Calculated properties

Task: estimate the r2SCAN result for Sc$_{2}$GeTe$_{4}$ in C2/m.
Answer: γ$_{min}$ for Γ-point modes with ω > 50 cm⁻¹ 0.10, Grüneisen parameter γ of the highest Γ-point mode 0.76, pressure coefficient dν/dP of the highest optical mode at Γ 4.50 cm⁻¹ per GPa, highest Γ-point phonon frequency without LO–TO splitting 242 cm⁻¹, Raman pressure coefficient ∂ω/∂p (highest-frequency Raman line) 5.25 cm⁻¹ per GPa and bulk modulus B under hydrostatic conditions 41 GPa

Task: estimate the r2SCAN result for lanthanum cobalt silicide (LaCoSi$_{3}$) in I4mm.
Answer: γ$_{min}$ for Γ-point modes with ω > 50 cm⁻¹ 1.42, Grüneisen parameter γ of the highest Γ-point mode 1.60, pressure coefficient dν/dP of the highest optical mode at Γ 4.70 cm⁻¹ per GPa, highest Γ-point phonon frequency without LO–TO splitting 350 cm⁻¹, Raman pressure coefficient ∂ω/∂p (highest-frequency Raman line) 4.70 cm⁻¹ per GPa and bulk modulus B under hydrostatic conditions 119 GPa

Task: estimate the r2SCAN result for ZrMoGe in Pnma.
Answer: γ$_{min}$ for Γ-point modes with ω > 50 cm⁻¹ 1.11, Grüneisen parameter γ of the highest Γ-point mode 1.74, pressure coefficient dν/dP of the highest optical mode at Γ 2.90 cm⁻¹ per GPa, highest Γ-point phonon frequency without LO–TO splitting 297 cm⁻¹, Raman pressure coefficient ∂ω/∂p (highest-frequency Raman line) 2.90 cm⁻¹ per GPa and bulk modulus B under hydrostatic conditions 178 GPa

Task: estimate the r2SCAN+rVV10 result for Ag2HgSnSeS3 in Cm.
Answer: γ$_{min}$ for Γ-point modes with ω > 50 cm⁻¹ -0.89, Grüneisen parameter γ of the highest Γ-point mode 1.43, Raman pressure coefficient ∂ω/∂p (highest-frequency Raman line) 9.69 cm⁻¹ per GPa, pressure coefficient dν/dP of the highest optical mode at Γ 9.69 cm⁻¹ per GPa, highest Γ-point phonon frequency without LO–TO splitting 338 cm⁻¹ and bulk modulus B under hydrostatic conditions 50 GPa